Simulation summary

bare GaN(10-10), surface Ga atom (bonded to 3 N, and to Cl of the adsorbate; level with the adsorbate-free surface's top heavy atom; one of 2 alike) beside intact adsorbed ZrCl4, coverage 1.01 per nm² by HSE06 ΔSCF on r2SCAN+rVV10 geometries (remark: its lab check passed, but had no case like this) → Ga 2p3/2 relative binding energy (substrate line set to zero) 0.42 eV
amorphous InGaZnO4 with 6.9 OH per nm², surface Ga atom (bonded to 4 O, and to O of the adsorbate; 2.2 Å below the adsorbate-free surface's top heavy atom) beside the adsorbed product of the step O-HfCl3* + H2O → O-HfCl2(OH)* + HCl (earlier: HfCl4 binds at O-H and loses Cl as HCl), coverage 0.86 per nm² by HSE06 ΔSCF on r2SCAN+rVV10 geometries (remark: its lab check passed, but had no case like this; one small patch, and a learned potential made the glass; the surface is metastable, as it has a lower form; the product may have lower forms) → Ga 2p3/2 relative binding energy (substrate line set to zero) 0.24 eV
hydroxylated (010) face of beta-Ga2O3 bearing 5.8 terminal and 5.8 bridging OH groups per square nanometer, surface Ga atom (bonded to 4 O, and to 2 O of the adsorbate; 1.9 Å below the adsorbate-free surface's top heavy atom) beside the adsorbed product of the step OH* + HCOOH → O2CH* + H2O, adsorption density 0.73 nm⁻² by HSE06 ΔSCF on r2SCAN+rVV10 geometries (remark: its lab check passed, but had no case like this; the product may have lower forms) → Ga 2p3/2 relative binding energy (substrate line set to zero) 0.19 eV
bare GaAs (110) substrate, Ga atom (bonded to 3 C, and to As of the surface) of intact adsorbed GaMe3, adsorption density 0.74 nm⁻² by r2SCAN ΔSCF on r2SCAN+rVV10 geometries (remark: its lab check passed, but had no case like this; at best metastable, as a reacted form is lower) → Ga 2p3/2 relative binding energy (substrate line set to zero) -0.80 eV, initial-state component of the Ga 2p3/2 binding energy shift with respect to the substrate line -1.58 eV, core-hole screening contribution to the Ga 2p3/2 BE shift relative to the substrate signal 0.78 eV
(101) face of alpha-cristobalite SiO2 carrying 4.9 hydroxyls per square nanometre as single silanols, Ga atom (in C4H10GaO3; bonded to O and C, and to 2 O of the surface) of the adsorbed product of the step O-GaEt2* + O3 → O-GaEt(OOOEt)* (earlier: GaEt3 binds at O-H and loses Et as C2H6), adsorption density 0.61 nm⁻² by HSE06 ΔSCF on r2SCAN+rVV10 geometries (remark: not checked against measurements; the product may have lower forms) → core-electron binding-energy shift, Ga 2p3/2, relative to Ga bonded to 3 C in GaEt3 gas 0.70 eV